Simulation summary

K2PO3F (Pnma) | HSE06@PBE | computed Eg: 6.5 eV